First-principles data

ωB97M-V/SMD//B3LYP-D4 run on intermediate in the aqueous cleavage of the Si-F bond of Si(OH)3-F by OH⁻, 2 further explicit waters, etchant at 1 mol/L, associative path; at this point: adduct finished: Si-F WBO (bond to leaving group) = 0.46, IAO partial charge of the central Si = 1.91 e, IAO charge on the leaving F = -0.67 e